Simulation summary

Sc2O3 (C2/m) | PBEsol | minimum pair distance r_min around Sc sites: 1.994 Å